Computed values

PBEsol ΔSCF on r2SCAN+rVV10 geometries predicts that a surface Co atom (bonded to 9 Co, and to S of the adsorbate; 0.1 Å above the adsorbate-free surface's top heavy atom) beside reacted H2S (split into S (on Co) and 2 × H (on Co)) on bare Co(0001) (coverage 1.19 per nm²) (remark: its calibration, in a metal, may not carry over; other products may be lower; about the mean of a spin-split line) has a core-level Co 2p3/2 binding energy (from the Fermi level, calibrated to one measured line) of 778.30 eV.
r2SCAN ΔSCF on r2SCAN+rVV10 geometries predicts that a Co atom (bonded to 3 C and N, and to Si of the surface) of intact adsorbed Co(CO)3(NO) on bare CoSi2(111), ending in a Si-Co-Si trilayer (coverage 0.91 per nm²) (remark: its lab check passed, but had no case like this; its calibration, in a metal, may not carry over; at best metastable, as a reacted form is lower; less sure for a transition metal in a compound) has a core-level Co 2p3/2 binding energy (from the Fermi level, calibrated to one measured line) of 779.84 eV.
PBEsol ΔSCF on r2SCAN+rVV10 geometries gives a Co atom (bonded to 10 C) of intact adsorbed CoCp2 on O-precovered Ru(0001) (0.25 ML, hcp sites, 2×2) (coverage 0.99 × 10¹⁴ cm⁻²) (remark: its lab check passed, but had no case like this; its calibration, in a metal, may not carry over; less sure for a transition metal in a compound) a core-level Co 2p3/2 binding energy (from the Fermi level, calibrated to one measured line) of 779.48 eV.
PBEsol ΔSCF on r2SCAN+rVV10 geometries gives a Co atom (bonded to 5 C and Co; one of 2 alike) of gaseous dicobalt hexacarbonyl tert-butylacetylene (CCTBA) (isolated molecule) (remark: its calibration, in a metal, may not carry over; less sure for a transition metal in a compound) a core-level Co 2p3/2 binding energy (from the vacuum level, calibrated to one measured line) of 786.84 eV.
PBEsol ΔSCF on r2SCAN+rVV10 geometries gives a Co atom (in C3CoNO4; bonded to 3 C and N) of reacted Co(CO)3(NO) (inserted into a surface Si-Si bond) on Si(100)-(2×1) with the dangling bond of every dimer atom saturated by one H (coverage 0.85 × 10¹⁴ cm⁻²) (remark: its lab check passed, but had no case like this; its calibration, in a metal, may not carry over; other products may be lower; less sure, as electrons probably drifted into a level that the hole pulls down; less sure for a transition metal in a compound) a core-level Co 2p3/2 binding energy (from the vacuum level of the adsorbate-free surface, calibrated to one measured line) of 785.13 eV.
PBEsol ΔSCF on r2SCAN+rVV10 geometries predicts that a Co atom (bonded to 5 C and Co, and to 2 Al and Ru of the surface) of intact adsorbed dicobalt hexacarbonyl tert-butylacetylene on bare RuAl(110) (coverage 1.00 per nm²) (remark: its lab check passed, but had no case like this; its calibration, in a metal, may not carry over; at best metastable, as a reacted form is lower; less sure for a transition metal in a compound) has a core-level Co 2p3/2 binding energy (from the Fermi level, calibrated to one measured line) of 779.16 eV.
r2SCAN ΔSCF on r2SCAN+rVV10 geometries predicts that a Co atom (bonded to 7 C, and to 3 Mo of the surface) of intact adsorbed CoCp(CO)2 on uncovered (110) face of molybdenum (coverage 0.89 × 10¹⁴ cm⁻²) (remark: its lab check passed, but had no case like this; its calibration, in a metal, may not carry over; less sure for a transition metal in a compound) has a core-level Co 2p3/2 binding energy (from the Fermi level, calibrated to one measured line) of 779.18 eV.
r2SCAN ΔSCF on r2SCAN+rVV10 geometries gives a Co atom (in C10H10Co2O4; bonded to 4 C and H, and to 2 Rh of the surface) of reacted dicobalt hexacarbonyl tert-butylacetylene (split into C10H10Co2O4 (on Rh) and 2 × CO (on Rh)) on uncovered (111) face of rhodium (coverage 1.01 × 10¹⁴ cm⁻²) (remark: its lab check passed, but had no case like this; its calibration, in a metal, may not carry over; other products may be lower; less sure for a transition metal in a compound) a core-level Co 2p3/2 binding energy (from the Fermi level, calibrated to one measured line) of 778.89 eV.